formula & space group & system & theory & remark & result & experimental value \\
\hline
SrAu2SnSe4 & I222, orthorhombic & - & LDA & doubtful & average electron effective mass 0.36 m_e & - \\
(110) HfTiMoCo surface & F-43m, cubic & d_slab = 8.8 Å & MS-B86bl & - & WF 4.18 eV & - \\
AgCu2Cl4 & P-42m, tetragonal & neutral copper vacancy (V_{Cu}), 28-atom cell, chemical potentials of the pure elements & r2SCAN & - & E_form 1.36 eV & - \\
G-phase Ti6Ni7Al16 & - & cobalt on the nickel site (Co_{Ni}) (site 1 of 2), on 1 of 7 sublattice sites & HSE06 & - & N(E) within ~0.4 eV of E_F 0.255 states/eV per atom & - \\
(100) ZrNbN surface & P4/nmm, tetragonal & d_slab = 6.6 Å & r2SCAN & - & N(E) within ~0.2 eV of E_F 0.681 states/eV per atom & - \\
IrAgPtNiAl4 & Amm2, orthorhombic & - & PBEsol & - & E_form -0.62 eV/atom & - \\
Sr2MnPt3Si4 & P-4m2, tetragonal & - & HSE06 & doubtful & c44 64.79 GPa; ν_VRH 0.312 & - \\
Mg2Sc2Zr & I4/mmm, tetragonal & - & r2SCAN & - & volume 23.5 Å³/atom & - \\
KMnCl3 (potassium manganese trichloride) & I4/mcm, tetragonal & neutral manganese vacancy (V_{Mn}), 30-atom simulation cell & PBEsol & - & average outward movement of the atoms coordinating the defect site 0.127 Å; displacement d_max of the most displaced host atom 0.489 Å & - \\
(100) Cs2RhF4Cl2 surface & I4/mmm, tetragonal & d_slab = 10.4 Å & HSE06 & - & magnetic moment 0.11 μ_B/atom & - \\
(11-20) NiAgCu2 surface & R-3m, rhombohedral & d_slab = 5.2 Å & PBEsol+DMFT & - & maximum dynamically screened moment of a d shell in the paramagnetic state 0.531 Bohr magnetons; maximum equal-time d-shell moment 1.001 Bohr magnetons; quasiparticle mass renormalisation 2.200 & - \\
Sn2Ge3Se2Te3 & R3m, rhombohedral & neutral germanium vacancy (V_{Ge}) (site 3 of 3), 40-atom cell, chemical potentials of the pure elements & SevenNet-l3i5 (machine-learned potential) & - & E_form 0.09 eV & - \\
gamma2-Mn5Al8 & R3m & - & r2SCAN+rVV10 & - & E_form -0.18 eV/atom & formation enthalpy -40.8 kcal/mol (298 K) \\
Mo3VSeTe7 & P3m1, trigonal & arsenic on the tellurium site (As_{Te}) (site 6 of 7), on 1 of 21 sublattice sites & HSE06 & doubtful: the moment doesn't fit the electron count, so bands are partly filled on this k-mesh & theoretical highest occupied to lowest unoccupied eigenvalue gap 0.000 eV; total spin magnetic moment of the cell 3.5 Bohr magnetons; highest spin moment of any atom 1.570 Bohr magnetons & - \\
Ta3TiCu3 & P-6m2, hexagonal & - & PET-OMAD-S (machine-learned potential) & - & compression modulus 169 GPa & - \\
Cu4ZnCdGe2Te8 & C2, monoclinic & - & SCAN0 & doubtful: it includes the strain energy of another functional's geometry & formation energy referenced to the C2 phases of Cu2CdGeTe4 and Cu2ZnGeTe4 2.688 meV/atom & - \\
Sc2InN & P6_3/mmc, hexagonal & - & r2SCAN & - & N(E) within ~0.2 eV of E_F 0.534 states/eV per atom & - \\
monoclinic vanadium(IV) telluride & - & isolated sheet, thickness 1 layer & HSE06+D3(BJ) & - & magnetic moment 0.52 μ_B/atom & - \\
InAlPAs & Pmm2, orthorhombic & neutral aluminum vacancy (V_{Al}) (next to 4 As), 32-atom simulation cell & vdW-DF2 & doubtful & total spin magnetic moment of the cell 0.927 Bohr magnetons & - \\
rhombohedral Al4C3 & R-3m & S substituting for C (6-fold site), 1 in 21 & PET-MAD-S 1.6 (machine-learned potential) & - & substitution energy -0.28 eV & - \\
MnIrSi2 & C2/m, monoclinic & - & PBEsol & - & compression modulus 262 GPa & - \\
TiMoS2Te2 & P-6m2 & In substituting for Mo, 1 in 4 & rev-vdW-DF2 & - & N(E) within ~0.4 eV of E_F 0.712 states/eV per atom & - \\
(010) Ba6PtS5 surface & C2/m, monoclinic & d_slab = 6.7 Å & r2SCAN+rVV10 & - & EA 2.50 eV & - \\
(010) Cs2Cd2OSe2 surface & C2/m, monoclinic & d_slab = 6.5 Å & HSE06 & - & theoretical E_g (direct) 2.537 eV & - \\
(10-10) Pd2Ag7 surface & P-31m, trigonal & d_slab = 4.3 Å & LDA & doubtful & N(E) within ~0.2 eV of E_F 0.290 states/eV per atom & - \\
Hf2NiSi3 & Fmmm, orthorhombic & tin on the silicon site (Sn_{Si}) (site 1 of 2), on 1 of 18 sublattice sites & r2SCAN & - & unit cell dimension a 7.253 Å; unit-cell edge length b 7.742 Å; c lattice constant 13.40 Å; average nearest-neighbor distance at the 3-coordinate dopant site 2.404 Å; change in average atomic volume 1.903 % & - \\
Sc4InBiN2 & P-6m2, hexagonal & neutral indium vacancy (V_{In}), 32-atom cell, chemical potentials of the pure elements & r2SCAN+SOC & doubtful: it includes the strain energy of another functional's geometry & E_form 2.31 eV & - \\
SrZnF5 & C2/c, monoclinic & sodium on the strontium site (Na_{Sr}), on 1 of 4 sublattice sites & PBEsol & doubtful: the average over energy may be far from the value at the Fermi level itself, and can even change the other way & N(E) within ~0.4 eV of E_F 0.952 states/eV per atom & - \\
MgZn2S3 & P6_3mc, hexagonal & chlorine on the sulfur site (Cl_{S}) (next to 3 Mg and 1 Zn), with 16.7% chlorine & TASK & doubtful: the k-mesh, or the interpolation on it, may be too coarse & total spin magnetic moment of the cell 1 Bohr magnetons; highest spin moment of any atom 0.095 Bohr magnetons & - \\
HfZr2Se3Te2S & Cm, monoclinic & - & rev-vdW-DF2 & - & N(E) within ~0.4 eV of E_F 0.227 states/eV per atom; formation energy referenced to the Cm phases of HfZr2Se3Te3 and HfZr2Se3S3 9.889 meV/atom & - \\
WMo4S10 & Cm, monoclinic & isolated sheet, thickness 1 layer & r2SCAN & - & EA 4.31 eV & - \\
MgIr2Sn2 & - & (10-10) film, about 12 Å thick (on the ordered crystal's own axes), with Ru for the outermost Ir & PBEsol & - & nearest-neighbor distance averaged over all atoms 2.643 Å; height difference Δz between the highest and lowest atoms 10.25 Å; nearest-neighbour distance from a substitution site to the rest of the slab 2.557 Å & - \\